Calculated properties

A neutral In vacancy in Sc5In2Al (I4/mmm) (32-atom cell) was studied in r2SCAN meta-GGA, where its density of states within about 0.4 eV of the Fermi level equals 1.144 states/eV per atom. A substitutional lead impurity at the arsenic site in tetragonal Pd₇CuAs₂ (No. 139) (substituted fraction x = 1/6) was studied in r2SCAN meta-GGA, where its density of states within about 0.4 eV of the Fermi level equals 0.452 states/eV per atom. Within r2SCAN meta-GGA, W substituting for Ta in A15 Ta3Au (Pm-3n) (1 in 24) is found to have a density of states within about 0.4 eV of the Fermi level of 1.054 states/eV per atom. Within HSE06 hybrid DFT, a neutral O interstitial in BaAuSn (Imm2) (24-atom cell) is found to have a density of states within about 0.4 eV of the Fermi level of 0.241 states/eV per atom. trigonal Ga₃Al₃N₅Sb (No. 156) was studied in N12-SX, where its density of states within about 0.4 eV of the Fermi level equals 0.066 states/eV per atom. Within r2SCAN meta-GGA, a substitutional sodium impurity at the calcium site in hexagonal CaHf₃N₄ (No. 194) (substituted fraction x = 1/6) is found to have a density of states within about 0.4 eV of the Fermi level of 0.216 states/eV per atom. Within DFT (PBEsol), MgLaSc2Pd4 (R-3m) is found to have a density of states within about 0.4 eV of the Fermi level of 0.643 states/eV per atom. Within HSE06 hybrid DFT, Cu substituting for Pt (site 2 of 3) in Sr2Pt4Zn3Al (P-4m2) (12.5% Cu) is found to have a density of states within about 0.4 eV of the Fermi level of 0.329 states/eV per atom. Within r2SCAN meta-GGA, orthorhombic MgCrFe₂B₄ (No. 47) is found to have a density of states within about 0.4 eV of the Fermi level of 0.328 states/eV per atom, a spin polarisation near the Fermi level of -18.60 % and a largest spin moment on one atom of 1.723 μB. Within TM, a substitutional platinum impurity at the palladium site in Heusler TiPd₂Sn (substituted fraction x = 1/16) is found to have a density of states within about 0.4 eV of the Fermi level of 0.634 states/eV per atom. Within r2SCAN meta-GGA, a substitutional sulfur impurity at the nitrogen site in monoclinic Y₄CNSe₂ (No. 10) (substituted fraction x = 1/4) is found to have a density of states within about 0.4 eV of the Fermi level of 0.269 states/eV per atom. Within r2SCAN meta-GGA, Ag14InSn (P4/mmm) is found to have a density of states within about 0.4 eV of the Fermi level of 0.277 states/eV per atom. A molybdenum substitutional in bcc V (substituted fraction x = 1/32) was studied in DFT (PBEsol), where its density of states within about 0.4 eV of the Fermi level equals 1.545 states/eV per atom. Within r2SCAN meta-GGA, tetragonal Pt₅Ni₃ (No. 123) is found to have a density of states within about 0.4 eV of the Fermi level of 0.938 states/eV per atom, a spin polarisation near the Fermi level of -51.93 % and a largest spin moment on one atom of 1.060 μB. Within rev-vdW-DF2, a substitutional iridium impurity at the rhodium site (next to 1 Mn, 5 Rh and 8 Ti) in tetragonal Ti₄MnRh₃ (No. 123) (substituted fraction x = 1/12) (remark: doubtful: the cells may differ in a second way, such as a distortion that only some of them made, so their differences needn't come from the stated change) is found to have a density of states within about 0.4 eV of the Fermi level of 0.803 states/eV per atom. orthorhombic La₂AgIr₃Ge₄ (No. 21) was studied in vdW-DF-C09, where its density of states within about 0.4 eV of the Fermi level equals 0.600 states/eV per atom. Within r2SCAN meta-GGA, La substituting for Ba in BaPdAlSi2 (I-4m2) (1 in 5) is found to have a density of states within about 0.4 eV of the Fermi level of 0.239 states/eV per atom. Within vdW-DF-cx, orthorhombic IrRh₂NiAl₄ (No. 38) is found to have a density of states within about 0.4 eV of the Fermi level of 0.421 states/eV per atom. Within r2SCAN+rVV10, a substitutional iron impurity at the bismuth site in anti-ThCr2Si2-type La₂BiO₂ (doped with 20% iron) is found to have a density of states within about 0.4 eV of the Fermi level of 0.182 states/eV per atom, a spin polarisation near the Fermi level of -12.74 %, a net spin moment of the cell of 2.227 μB and a largest spin moment on one atom of 3.163 μB. Within HISS, a neutral Pd interstitial in Ba2SrPd9 (C2/m) (36-atom cell) (remark: doubtful: the average over energy may be far from the value at the Fermi level itself, and can even change the other way) is found to have a density of states within about 0.4 eV of the Fermi level of 0.464 states/eV per atom. cubic ordered NbMnNiAl₀.₇₅Ga₀.₂₅ (No. 215) was studied in HSE12, where its density of states within about 0.4 eV of the Fermi level equals 0.470 states/eV per atom. rhombohedral Fe₂SnBiO₆ (No. 146) was studied in r2SCAN meta-GGA (remark: not the ground state), where its density of states within about 0.4 eV of the Fermi level equals 0.381 states/eV per atom, its spin polarisation near the Fermi level equals -100 % and its largest spin moment on one atom equals 3.855 μB. orthorhombic HfRhCuZn (No. 22) was studied in DFT (PBEsol), where its density of states within about 0.4 eV of the Fermi level equals 0.531 states/eV per atom. A neutral hydrogen interstitial defect in tetragonal La₃CuN₃ (No. 123) (periodic cell with 28 atoms) was studied in optPBE-vdW, where its density of states within about 0.4 eV of the Fermi level equals 0.205 states/eV per atom. Within mBEEF, the neutral sulfur vacancy (site 1 of 8) in a sheet of PtSnNb₂S₈ (periodic cell with 36 atoms) is found to have a density of states within about 0.4 eV of the Fermi level of 0.297 states/eV per atom. A substitutional arsenic impurity at the nitrogen site (next to 3 Hf and 3 Sc) in monoclinic Sc₃Hf₂N₄ (No. 12) (substituted fraction x = 1/12) was studied in DFT (PBEsol), where its density of states within about 0.4 eV of the Fermi level equals 0.332 states/eV per atom. cubic ZrFeCo₄ (No. 216) was studied in MS-PBEl (remark: doubtful: the average over energy may be far from the value at the Fermi level itself, and can even change the other way), where its density of states within about 0.4 eV of the Fermi level equals 0.835 states/eV per atom and its spin polarisation near the Fermi level equals -53.21 %. Ni substituting for Zn (9-fold site) in Y2PtZn5 (P21/m) (1 in 20) was studied in HSE06 hybrid DFT, where its density of states within about 0.4 eV of the Fermi level equals 0.414 states/eV per atom. Within r2SCAN meta-GGA, a neutral Hf vacancy (site 1 of 2) in Hf2NbSiC4 (Pmc21) (32-atom cell) (remark: doubtful: the average over energy may be far from the value at the Fermi level itself, and can even change the other way) is found to have a density of states within about 0.4 eV of the Fermi level of 0.184 states/eV per atom. Within HSE06 hybrid DFT, monoclinic AgGa₂Al₅ (No. 12) is found to have a density of states within about 0.4 eV of the Fermi level of 0.298 states/eV per atom. Within vdW-DF-cx, the neutral yttrium vacancy in tetragonal Y₂Ir₄CuP₃ (No. 115) (periodic cell with 40 atoms) is found to have a density of states within about 0.4 eV of the Fermi level of 0.345 states/eV per atom. monoclinic NbWS₂Se₂ (No. 8) was studied in HSEsol, where its density of states within about 0.4 eV of the Fermi level equals 0.290 states/eV per atom.